First-principles data

perovskite-type SrTiO3 in which zirconium replaces 1 of the titanium atoms in 4 formula units, (111) film clamped to the lattice of SrRuO3, space group P1, pseudocubic axes a ≤ b ≤ c, single domain at 0 K and fixed strain / r2SCAN+rVV10 with PBEsol's Born charges and ε∞ (remark: this method missed its lab check; a very soft mode makes the permittivity uncertain normal to the film; functionals disagree over twofold along one direction; for one orientation of the dopants; the cell is polar, so this may be a frozen ferroelectric's response; omits the quantum motion that keeps real SrTiO3 non-polar) / mean static permittivity 265 / static permittivity normal to the film 330 / static permittivity along a 459 / static permittivity along b 283 / static permittivity along c 52.1
perovskite compound SrSnO3, (001) film at 0% biaxial strain, space group Pnma, pseudocubic axes a ≤ b, single domain at 0 K and fixed strain / r2SCAN+rVV10 with PBEsol's Born charges and ε∞ (remark: not checked against measurements) / mean static permittivity 16.0 / static permittivity normal to the film 15.9 / static permittivity along a 15.9 / static permittivity along b 16.4 / static permittivity along c 15.9
tetragonal (P42/nmc) HfO2 with Gd on 6.25% of the cation sites and compensating vacancies on 1.56% of the O sites, clamped to the polar phase's (001) plane at -1% biaxial strain, in its own lowest orientation, one quasi-random Hf30Gd2O63 cell / r2SCAN+rVV10 (remark: this method missed its lab check; the tetragonal cell is distorted, and is tetragonal only on average; functionals disagree widely; the atoms moved further after the cell was relaxed, which leaves some stress) / mean static permittivity (at fixed strain) 39.0 / static permittivity normal to the film (at fixed strain, with its fourfold axis in the film's plane) 50.1 / lowest principal static permittivity (at fixed strain) 20.6 / middle principal static permittivity (at fixed strain) 37.4 / highest principal static permittivity (at fixed strain) 58.9
perovskite compound CaHfO3, (001) film at -1% biaxial strain, space group P21/m, pseudocubic axes a ≤ b, single domain at 0 K and fixed strain / LDA (remark: not checked against measurements) / mean static permittivity 27.0 / static permittivity normal to the film 25.6 / static permittivity along a 21.0 / static permittivity along b 34.5 / static permittivity along c 25.6
coherent rutile TiO2/HfO2 multilayer with periodic (101) stacking, 1 and 1 cation planes in turn, stress-free, space group Pc, the ideal rutile cell's axes, single domain at 0 K and fixed strain / PBEsol (remark: the same calculation in r2SCAN+rVV10 missed its lab check; the cell is polar, so this may be a frozen ferroelectric's response; undoped rutile TiO2 comes out much too soft) / mean static permittivity 43.3 / static permittivity normal to the layers 51.7 / static permittivity along a 37.2 / static permittivity along b 43.3 / static permittivity along c 49.5
monoclinic P21/c Hf0.5Zr0.5O2 with 12.5% cation-site Gd doping and 3.12% of O sites vacant for charge compensation, clamped to the polar phase's (001) plane at 0% biaxial strain, in its own lowest orientation, one quasi-random Hf14Zr14Gd4O62 cell / r2SCAN (remark: not checked against measurements) / mean static permittivity (at fixed strain) 18.7 / static permittivity normal to the film (at fixed strain, with its long axis along the film's normal and its twofold axis in the film's plane) 16.3 / mean optical permittivity 4.60 / lowest principal static permittivity (at fixed strain) 16.1 / middle principal static permittivity (at fixed strain) 19.8 / highest principal static permittivity (at fixed strain) 20.4
monoclinic (P21/c) Hf0.5Zr0.5O2 with Ga on 6.25% of the cation sites and compensating vacancies on 1.56% of the O sites, clamped to the polar phase's (111) plane at -2% biaxial strain, in its own lowest orientation, one quasi-random Hf15Zr15Ga2O63 cell / r2SCAN (remark: not checked against measurements; the monoclinic phase is strongly distorted) / mean static permittivity (at fixed strain) 21.5 / static permittivity normal to the film (at fixed strain, with its long axis at about 55° to the film's normal, its twofold axis at about 55° to the film's normal and the normal within its acute angle) 19.5 / mean optical permittivity 4.64 / lowest principal static permittivity (at fixed strain) 15.8 / middle principal static permittivity (at fixed strain) 21.2 / highest principal static permittivity (at fixed strain) 27.6
(In, Nb) co-doped monoclinic HfO2 (P21/c) with 12.5% In and 12.5% Nb on the cation sites, stress-free, one quasi-random Hf24In4Nb4O64 cell / LDA / mean static permittivity (at fixed strain) 19.1 / lowest principal static permittivity (at fixed strain) 15.3 / middle principal static permittivity (at fixed strain) 20.3 / highest principal static permittivity (at fixed strain) 21.7
polar orthorhombic ZrO2 whose cation sites are 6.25% Gd and 6.25% Sc, with 3.12% of the O sites vacant to compensate, stress-free, one quasi-random Zr28Gd2Sc2O62 cell / HSE06 (remark: a more distorted form of the stress-free polar phase is lower) / mean static permittivity (at fixed strain) 25.7 / static permittivity along the long axis a (at fixed strain) 21.2 / static permittivity along b (at fixed strain) 25.5 / static permittivity along the polar axis c (at fixed strain) 30.4
polar o-Hf0.5Zr0.5O2 with 3.12% of the cations replaced by Mg and 1.56% of the O sites left vacant as compensation, (111) film at +3% biaxial strain, one quasi-random Zr16Hf15MgO63 cell / r2SCAN (remark: not checked against measurements) / mean static permittivity (at fixed strain) 29.5 / static permittivity normal to the film (at fixed strain) 26.8 / mean optical permittivity 4.77 / static permittivity along the long axis a (at fixed strain) 21.5 / static permittivity along b (at fixed strain) 32.3 / static permittivity along the polar axis c (at fixed strain) 34.8
La,Sc-codoped m-Hf0.5Zr0.5O2 (P21/c), 3.12% La and 3.12% Sc per cation site, compensating V_O on 1.56% of O sites, stress-free, one quasi-random Hf15Zr15LaScO63 cell / PBEsol / mean static permittivity (at fixed strain) 19.8 / lowest principal static permittivity (at fixed strain) 16.6 / middle principal static permittivity (at fixed strain) 20.8 / highest principal static permittivity (at fixed strain) 22.1
(Al, Ta) co-doped monoclinic HfO2 (P21/c) with 6.25% Al and 6.25% Ta on the cation sites, clamped to the polar phase's (001) plane at +2% biaxial strain, in its own lowest orientation, one quasi-random Hf28Al2Ta2O64 cell / r2SCAN (remark: not checked against measurements) / mean static permittivity (at fixed strain) 18.5 / static permittivity normal to the film (at fixed strain, with its long axis in the film's plane and its twofold axis in the film's plane) 20.8 / mean optical permittivity 4.54 / lowest principal static permittivity (at fixed strain) 15.5 / middle principal static permittivity (at fixed strain) 18.9 / highest principal static permittivity (at fixed strain) 20.9